Computed values

* vanadium cobalt boride VCoB in P-62m, hexagonal: DFT-PBEsol (remark: the magnetic order is undecided) maximum local moment m_max 0.44 Bohr magnetons, μ_0M 0.30 T, magnitude of the spin polarisation P at the Fermi energy 5 %, E(lowest non-FM order) − E(FM) 2 meV per magnetic atom
* Sr3Pb2Ti6SnO18 in P3m1: DFT-r2SCAN atomic volume 12.3 Å3/atom
* CoRu3 in P-6m2: r2SCAN+DMFT at 600 K with a fixed double counting relative change in ρ at one-tenth of the assumed scattering rate 76 %
* Ga3PTe3 in Pc, monoclinic: DFT-HSE06 calculated electronic band gap 0.58 eV
* cesium rubidium tin oxide Cs3RbSnO4 in P2_1/c, monoclinic: DFT-r2SCAN magnetic moment per atom 0.00 Bohr magnetons per atom
* actinium indium nitride Ac2InN3 in Pnma, orthorhombic: DFT-r2SCAN ρ_calc 9.41 g cm⁻³, signed distance to the hull of all other phases (positive above) -46 meV atom⁻¹, E_coh 4.91 eV/atom
* Li6Mg3CrGe2O12 in P1, triclinic: a learned potential, harmonic, on a structure that the potential relaxed and DFT didn't lowest zone-center optical phonon frequency (MLIP, imaginary shown as negative) 106 cm⁻¹, ω_max(Γ) (MLIP, no LO-TO splitting) 819 cm⁻¹, lowest vibrational wavenumber among modes that double the unit cell (machine-learned force field, negative when imaginary) 56 cm⁻¹, most negative phonon frequency (MLIP, 0 if no imaginary modes) 0 cm⁻¹, highest phonon frequency from a machine-learned interatomic potential 841 cm⁻¹, first moment of the normalised phonon DOS from a machine-learned potential 423 cm⁻¹
* TaNb2B3O12 in I4_1/amd, tetragonal: DFT-HSE06 calculated band gap in the presence of spin-orbit coupling 4.52 eV, ρ_calc 6.21 g cm⁻³, signed distance to the hull of all other phases (positive above) 0 meV atom⁻¹
* Zr-Be-Al compound Zr2BeAl3 in P6_3/mmc, hexagonal: DFT-r2SCAN atomic volume 16.6 Å3/atom
* BaPbLa2Ga2O8 in P21, (11-1) surface: DFT-r2SCAN surface formation energy 0.97 J/m^2
* Li3TaTe4 in P-43m: DD-RSH-CAM with spin-orbit coupling calculated minimum direct energy gap less the fundamental gap with the dielectric-dependent range-separated hybrid DD-RSH-CAM 0.34 eV
* K2CuVSe2S2 in C2, monoclinic: DFT-r2SCAN bulk modulus B_0 22 GPa